Calculated properties

crystal; space group; system; functional; remark; result
tetragonal Pb4HgS3Se2; I4/mmm, tetragonal; -; LAK; -; hole effective mass mh* harmonically averaged over directions 0.477 m₀
rhombohedral VMgBr6; R-3, rhombohedral; (0001) biaxial strain, ε = +3%; DFT-r2SCAN; -; atomic volume 27.5 Å^3/atom
K3TeF; Pm-3m; -; PET-OMat-S (machine-learned potential); -; bulk modulus 20 GPa
tetragonal Al2Cu4NbTi; P4/mmm, tetragonal; -; DFT-r2SCAN; -; atomic volume 13.7 Å^3/atom
orthorhombic Pt8Nb3Zr; Immm, orthorhombic; -; DFT-HSE06; -; formation energy from the elements -0.94 eV atom⁻¹
tetragonal AlCd3Pt4; I4/mmm, tetragonal; -; DFT-HSE06; -; "elastic constant C33 225.8 GPa; elastic constant C44 67.53 GPa; Poisson's ratio (Hill) 0.341; polycrystalline longitudinal elastic wave velocity vl 4.074 km s⁻¹; polycrystalline transverse sound velocity 2.001 km s⁻¹; θD^el 263.5 K"
tetragonal SnAuRhSc; I-4m2, tetragonal; -; BEEF-vdW; doubtful: it relaxed to a cell whose proportions differ from the given one's by over 8%; formation energy from the elements -0.60 eV atom⁻¹
orthorhombic SnSr2Sb2; Immm, orthorhombic; -; BLYP; -; calculated energy gap 0.00 eV
trigonal GeSnS2Te2; P-3m1, trigonal; -; r2SCAN+rVV10; doubtful; electronic DOS in a window of about ±0.2 eV centered on the Fermi energy 0.506 states/eV per atom
rhombohedral Li2TeBr6; R-3, rhombohedral; -; MACE-MPA-0+D3(BJ) (machine-learned potential); -; "elastic constant C44 6.16 GPa; Poisson's ratio (Hill) 0.261"
hexagonal GaFe2La; P63/mmc, hexagonal; ↑↓↑↓ spin stacking of (11-20) planes; DFT-r2SCAN; -; atomic volume 20.3 Å^3/atom
monoclinic ZnAuI3; C2/m, monoclinic; cell parameters taken from InZnI3; evGW0@r2SCAN; doubtful: a control may not isolate what it is meant to, or may not be quite as described; "calculated direct gap Eg,dir 4.165 eV; median optical transition energy E_med 8.014 eV"